Simulation summary

| Compound | Functional | Remark | Reaction energy with each species adsorbed separately [eV] |
|---|---|---|---|
| reaction CuCl* + Al* → AlCl* + Cu* on Cu(111) | RPBE//rev-vdW-DF2 | this method puts whole depositions too far uphill | -1.18 |